Computed values

Formula & Symmetry & Case & Method & Remark & Result & experimental value \\
\hline
trigonal Co$_8$Nb$_2$TaW & P3m1 & - & MACE-MPA-0 (machine-learned potential) & without LO-TO splitting & highest phonon wavenumber at q = 0 (without LO–TO splitting) 315 1/cm & - \\
monoclinic MgPb$_3$S$_6$Sn$_2$ & C2/m & - & PBEsol & - & density 6.268 g cm⁻³; average nearest-neighbor distance 2.771 Å; unit-cell parameter a 17.75 Å; unit-cell parameter b 4.057 Å; c-axis lattice parameter 8.165 Å; conventional-cell β 104.1 ° & - \\
trigonal La$_3$LuO$_9$Sc$_2$ & P3m1 & -3% biaxial strain in the (0001) plane, other dimensions held & SevenNet-0 (machine-learned potential) & - & strain energy 27.66 meV atom⁻¹; avg. in-plane stress (+ = tension) -11.16 GPa & - \\
Ag6Co & R-3 & - & MACE-MPA-0 (machine-learned potential) & - & enthalpy of formation 0.21 eV/atom & - \\
rhombohedral BaIn$_2$O$_4$ & R$\bar{3}$m & on the lattice of BaBi2O4 & HSE06+D3 & - & incompressibility 28 GPa & - \\
monoclinic HgNa$_2$SSe$_3$Si & Cm & on the lattice of Ag2HgSiSSe3 & PBEsol & - & median optical transition energy 4.675 eV & - \\
tetragonal GeS$_2$ & I$\bar{4}$2d & -1% biaxial strain in the (100) plane & DD-RSH-CAM & - & calculated minimum direct band gap 4.554 eV & - \\
tetragonal CoCu$_5$Pt$_2$ & I4/mmm & - & PBEsol & doubtful & magnetic moment 0.19 μB per atom & - \\
monoclinic ordered CrGaSe$_{0.5}$S$_{2.5}$ & Cm & spins ferromagnetic & r2SCAN & - & maximum spin magnetic moment on a single atom 2.838 μB & - \\
C10H6Ga2F4N4 & C2/m & - & rVV10 & - & G$_H$ 4.46 GPa; Hill-averaged Young's modulus 12.14 GPa; Poisson's ratio (Hill) 0.361 & - \\
tetragonal MgRhSc$_2$ & P4/mmm & - & MACE-MPA-0 (machine-learned potential) & - & enthalpy of formation -0.53 eV/atom & - \\
trigonal Au$_2$CoIn$_2$ & P$\bar{3}$m1 & - & PET-OMat-S (machine-learned potential) & - & enthalpy of formation 0.08 eV/atom & - \\
InO & P41212 & - & r2SCAN & - & calculated minimum direct band gap 2.984 eV & - \\
cubic Ag$_3$S$_4$TlZr & P$\bar{4}$3m & - & HSE06 & - & unit-cell parameter a 6.312 Å; density 4.936 g cm⁻³; average nearest-neighbor distance 2.557 Å; shortest Ag–neighbor distance in the first coordination shell 2.642 Å; maximum first-shell bond length around silver 2.642 Å & - \\
monoclinic MoNb$_2$Te$_6$ & C2/m & - & r²SCAN+rVV10 & - & avg. NN distance at the Nb site (8 neighbors) 2.902 Å & - \\
tetragonal Ca$_4$ClPS$_2$ & I4/mmm & - & PBEsol & - & single-crystal elastic constant C13 20.12 GPa; single-crystal elastic constant C33 99.77 GPa; single-crystal elastic constant C44 28.29 GPa; Poisson's ratio (Hill) 0.223; longitudinal sound velocity v$_l$ (polycrystalline) 6.217 km/s; isotropic aggregate V$_S$ 3.713 km/s & - \\
orthorhombic CuFe$_2$Zr$_3$ & Cmmm & +2% biaxial strain in the (001) plane & BEEF-vdW & - & calculated band gap 0.00 eV & - \\
triclinic C$_4$H$_{10}$O & P1 & at 1.5 GPa & rVV10 & without LO-TO splitting & highest phonon wavenumber at q = 0 (without LO–TO splitting) 3239 1/cm & - \\
monoclinic Pt$_2$S$_8$SnTi & C2/m & +1.6% uniaxial strain along [001] & PBEsol & - & average electron effective mass 0.36 m_e & - \\
trigonal Cd$_3$Mg$_3$SSe$_5$ & P3m1 & - & PET-OMat-S+D3(BJ) (machine-learned potential) & - & minimum optical phonon frequency ω$_{min}$ at the Γ point (imaginary modes negative) 22.73 1/cm & - \\
monoclinic CoCu$_3$Ni$_4$ & P2/m & - & HSE06 & - & near-Fermi-level density of states (DOS, window half-width ≈ 0.2 eV) 0.267 states/eV per atom; near-E$_F$ spin polarization -17.18 %; maximum spin magnetic moment on a single atom 2.213 μB & - \\
kyanite (Al$_2$O$_5$Si) & P$\bar{1}$ & -2.4% biaxial strain in the (100) plane & HSEsol & - & calculated minimum direct band gap 8.083 eV & unstrained Al2O5Si (kyanite, P-1): band gap = 9.4 eV (300 K, normal-incidence specular reflectance) \\
monoclinic GaO$_4$Sb & C2/m & - & CHGNet 0.3.0+D3(BJ) (machine-learned potential) & - & G$_H$ 34.94 GPa; Hill-averaged Young's modulus 96.84 GPa; Poisson's ratio (Hill) 0.386; longitudinal sound velocity v$_l$ (polycrystalline) 5.825 km/s; isotropic aggregate V$_S$ 2.512 km/s; elastic Debye temperature θ$_D$ 361.5 K & - \\
tetragonal AgAuZn$_2$ & P4/mmm & - & PBEsol & - & optical reflectance for 589 nm light 65.73 %; n(589 nm) 1.386; k (589 nm) 3.238; n(193 nm) 1.162; k (193 nm) 1.319 & - \\
Cu2AlBSe4 & I-4 & - & PET-OMAD-S+D3(BJ) (machine-learned potential) & without LO-TO splitting & highest phonon wavenumber at q = 0 (without LO–TO splitting) 563 1/cm & - \\
MnCoNiAu6 & Cm & - & SevenNet-0 (machine-learned potential) & without LO-TO splitting & highest phonon wavenumber at q = 0 (without LO–TO splitting) 180 1/cm & - \\
orthorhombic RhTi$_3$ & Cmcm & - & PBEsol & - & incompressibility 157 GPa & - \\
orthorhombic CaLaPt$_2$Si$_4$ & Amm2 & - & r2SCAN & - & incompressibility 115 GPa & - \\
Bi2Si3Se9 & P63/m & - & SCAN & - & calculated band gap 1.61 eV & - \\
monoclinic Mg$_2$O$_4$SnZn & P2/m & - & BLYP+D3 & doubtful: it includes the strain energy of another functional's geometry & enthalpy of formation -2.01 eV/atom & - \\
Pr2PdZnO6 & R-3 & - & MACE-MPA-0 (machine-learned potential) & - & enthalpy of formation -2.23 eV/atom & - \\
ZrSn2Se6 & P-3m1 & - & HSE06+D3(BJ) & - & calculated minimum direct band gap 1.606 eV & - \\